A15 Fe (space group Pm-3n), biaxially strained by +2.4% in the (001) plane | mTASK | DOS within ~0.2 eV of EF: 0.656 states/eV per atom | electron spin polarization in an energy window around EF: -62.50 % | maximum local spin moment: 2.982 μB; vs experimental value: unstrained Fe (γ, Fm-3m): ordered moment = 0.7 μB (for Fe, neutron diffraction)
Ca2YZn3 (space group P4/mmm) | optB88-vdW | DOS within ~0.2 eV of EF: 0.738 states/eV per atom
InAlP2 (space group I-42d), -1.5% biaxial strain in the (001) plane | GFN1-xTB (tight binding) | volume per atom: 23.4 Å^3/atom
Ta2CuPdAl2 (space group C2/m) | DFT (r2SCAN) (remark: doubtful: two programs disagree under PBEsol) | DOS within ~0.2 eV of EF: 0.631 states/eV per atom
Ti2TaCu6 (space group P6/mmm) | EAM (force field) | arithmetic mean of the Voigt and Reuss shear moduli: 46.72 GPa | modulus of elasticity (Hill average): 124.1 GPa | C11: 203.1 GPa | C12: 88.10 GPa | C13: 65.17 GPa | C33: 237.4 GPa
Co2P2SeS (space group P21) | HSEsol (remark: doubtful) | mh* (harmonic average over directions): 0.320 m_0
pyroxene-type BiGaO3 | DFT (r2SCAN) | lowest optical phonon frequency at Γ (imaginary shown as negative): 19.90 cm⁻¹ | relative permittivity εr (electronic contribution, averaged over directions): 4.772 | zero-frequency electronic refractive index (directional average): 2.185
ordered Sn0.5Ge0.5 (space group P63mc), +1% strain along [0001], no Poisson relaxation | DFT (r2SCAN) | mean nearest-neighbor separation: 2.655 Å | minimum first-shell distance around Ge: 2.655 Å | d_max from Ge to its first coordination shell: 2.681 Å
RuCoGa2 (space group P4/mmm) | DFT (PBEsol) | ρ(300 K): 5.9 μΩ·cm
YLaSi2 (space group Pmc21) | DFT (r2SCAN) | volume per atom: 23.9 Å^3/atom
Mn3FeAl4 (space group P4/mmm) | v2-sregTM | net spin moment: 0.77 Bohr magnetons per atom
NiV (space group Pm-3m) | hybrid DFT (HSE06) (remark: doubtful: the cell is unstable against strain in DFT) | C11: 164.4 GPa | C12: 383.5 GPa | C44: -22.13 GPa
Ce3YO (space group Pm-3m), under 0.5 GPa | PET-OMat-S (machine-learned potential) (remark: without LO-TO splitting) | maximum zone-center phonon frequency (no LO-TO splitting): 344 cm⁻¹
Nb4Mo (space group I4/m), +1% (001) biaxial strain, out-of-plane dimension fixed | DFT (r2SCAN) (remark: without LO-TO splitting) | maximum zone-center phonon frequency (no LO-TO splitting): 212 cm⁻¹
AgAsO3 (space group C2/m) | HISS+SOC | theoretical VBM–CBM gap: 3.00 eV
CuNi2Si (space group I4/mcm), on the lattice of PtNi2Si | PBEsol+DMFT | maximum PM-phase persistent d-shell moment: 0.068 μB | largest instantaneous d-electron local moment: 0.987 μB | quasiparticle mass renormalisation: 1.304